Computed values

## interstitial Cu at the Σ7 (321)[-111] symmetric tilt grain boundary in diamond-cubic Si, most stable interstitial site, charge +1, one solute atom per 1.66 nm²
r²SCAN results
remark: not checked against measurements; no finite-size charge correction
energy of the segregated solute minus that of the solute on an interstitial site in bulk Si: -0.48 eV